DFT results

Within HSE06 (relaxed in HSE06) + transition-state theory with r2SCAN prefactors, Cl on O's site in amorphous Ga-Zn oxide (Ga:Zn = 2:1) (mean over sites) (remark: a learned potential made the glass; not checked against measurements; a lower hop is often missed; one hop doesn't show how mobile it is) is found to have a log10 of the lowest-barrier hop's rate per second (charge +1, Cl moves to another place, at 100 °C) of -10.2, a log10 of the lowest-barrier hop's rate per second (charge +1, Cl moves to another place, at 250 °C) of -3.5 and a log10 of the lowest-barrier hop's rate per second (charge +1, Cl moves to another place, at 400 °C) of 0.2.